Computed values

At the HSE12s level, a Sn-on-Si substitution (10-fold site) in Ti₅Si₃ (I4/mcm) (1/12 substitution) shows a DOS near EF (about ±0.4 eV) of 0.807 states/eV per atom.
According to HSE06, MgCd₄S₃Se₂(112̄0) (R3m) (t_film = 8.3 Å) has a mean nearest-neighbour distance of 2.496 Å, a film thickness measured between the outermost atomic centers of 7.031 Å and a minimum atomic pair distance r_min of 2.374 Å.
According to LDA, CdCl₂ (R3̄m) has a conduction-band effective mass of 0.34 mₑ.
At the r²SCAN level, a vanadium-on-Mo substitution (6-fold site) in WMo₉Ge₆ (C2) (1/18 substitution) shows a ΔE_sub of -0.86 eV.
At the rMS-RPBEl level, the (11-20) surface of Y3Sc2 (R-3m) (6.8 Å film) shows a work function of 2.94 eV.
According to rVV10, an As-on-Si substitution in NbSiSe (P4/nmm) (1/8 substitution) has a ΔE_sub of 0.85 eV.
At the PET-MAD-S 1.6 (machine-learned potential) level, Ta4Ti3C7 (R3m) shows a B0 of 244 GPa.
At the PBEsol+D3 level, NaAgC₂(110) (P4/mmm) (t_film = 13.1 Å) shows a calculated energy gap of 1.55 eV.
At the rev-vdW-DF2 level, a neutral Ta vacancy (17-fold site) in Ta5BGe3 (P63/mcm) (36-atom cell) shows a DOS near EF (about ±0.4 eV) of 0.408 states/eV per atom.
At the HSE06 level, Ag₆Al (I4/mmm) shows a DOS near EF (about ±0.2 eV) of 0.241 states/eV per atom.
According to r²SCAN+rVV10, TaPt(001) (Pmma) (t_film = 10.0 Å) has a specific surface energy of 2.83 J/m^2.
According to r²SCAN+SOC, a Zn-on-Al substitution in Cu₇Al (Fm3̄m) (1/4 substitution) has a ΔE_sub of 0.50 eV.
According to PBEsol, Mo₃MnAl₂C₂(112̄0) (P3m1) (t_film = 4.4 Å) has a total magnetic moment per atom of 0.30 μ_B/atom.
According to r²SCAN, AgCu₂GaS₄ (Pmn2₁) has a DOS near EF (about ±0.4 eV) of 0.662 states/eV per atom.
According to HSE06, a Si-on-Ga substitution (site 2 of 4) in Ga₈PAs₇ (R3) (1/16 substitution) has a calculated energy gap between occupied and unoccupied states of 0.000 eV.
At the MS1 level, a neutral Zr-on-Ga antisite in Zr₂PtGa₂ (P4/mbm) (supercell size: 30 atoms) shows a DOS near EF (about ±0.4 eV) of 0.464 states/eV per atom.